| Crystal | Symmetry | System | Theory | Remark | Result |
|---|---|---|---|---|---|
| Nb3SiC | Cmcm | interstitial B | r2SCAN | - | B binding energy (one added atom) -1.86 eV; V(host + one B atom) − V(host) 7.9 Å³; change in total magnetization of the cell upon insertion of one B atom 0.00 Bohr magnetons |
| Ir2BeGa | Fm-3m | interstitial B | r2SCAN | - | B binding energy (one added atom) -1.78 eV; V(host + one B atom) − V(host) 10.5 Å³; change in total magnetization of the cell upon insertion of one B atom 0.00 Bohr magnetons |
| GaNiLa$_{2}$ | P2$_{1}$/m, monoclinic | B in an interstitial position (B$_{\mathrm{i}}$) | r2SCAN | - | B binding energy (one added atom) -0.35 eV; V(host + one B atom) − V(host) 11.3 Å³; change in total magnetization of the cell upon insertion of one B atom 0.00 Bohr magnetons |
| Ti$_{5}$P$_{3}$ | Pnma, orthorhombic | B in an interstitial position (B$_{\mathrm{i}}$) | r2SCAN | - | B binding energy (one added atom) -0.98 eV; V(host + one B atom) − V(host) 7.7 Å³; change in total magnetization of the cell upon insertion of one B atom 0.00 Bohr magnetons |
| AlMo$_{2}$C MAX phase | P6$_{3}$/mmc, hexagonal | B in an interstitial position (B$_{\mathrm{i}}$) | r2SCAN | - | B binding energy (one added atom) -1.49 eV; V(host + one B atom) − V(host) 9.1 Å³; change in total magnetization of the cell upon insertion of one B atom 0.00 Bohr magnetons |
| Sn$_{2}$AgSb$_{3}$ | Cc, monoclinic | B in an interstitial position (B$_{\mathrm{i}}$) | r2SCAN+rVV10 | with the framework broken | B binding energy (one added atom) -2.61 eV |
| zirconium digermanide | Cmcm, orthorhombic | B in an interstitial position (B$_{\mathrm{i}}$) | r2SCAN | - | B binding energy (one added atom) -2.41 eV; V(host + one B atom) − V(host) 13.1 Å³; change in total magnetization of the cell upon insertion of one B atom 0.00 Bohr magnetons |
| VPt8 | I4/mmm | interstitial B | r2SCAN | - | B binding energy (one added atom) -0.12 eV; V(host + one B atom) − V(host) 11.4 Å³; change in total magnetization of the cell upon insertion of one B atom 0.80 Bohr magnetons |
| Ta$_{5}$Ge$_{3}$ | I4/mcm, tetragonal | B in an interstitial position (B$_{\mathrm{i}}$) | r2SCAN | - | B binding energy (one added atom) -0.95 eV; V(host + one B atom) − V(host) 7.8 Å³; change in total magnetization of the cell upon insertion of one B atom 0.00 Bohr magnetons |
| HfZnN$_{2}$ | P3m1, trigonal | B in an interstitial position (B$_{\mathrm{i}}$) | r2SCAN | may include the filling of a band | B binding energy (one added atom) -3.74 eV |
| Ta$_{4}$BTe$_{8}$ | Pbam, orthorhombic | native B interstitial (B$_{\mathrm{i}}$) | r2SCAN+rVV10 | - | B binding energy (one added atom) -1.46 eV; V(host + one B atom) − V(host) -3.6 Å³; change in total magnetization of the cell upon insertion of one B atom 0.00 Bohr magnetons |
| Co$_{5}$Fe$_{6}$Mn | Cmmm, orthorhombic | B in an interstitial position (B$_{\mathrm{i}}$) | r2SCAN | - | B binding energy (one added atom) -1.16 eV; V(host + one B atom) − V(host) 7.5 Å³; change in total magnetization of the cell upon insertion of one B atom -1.29 Bohr magnetons |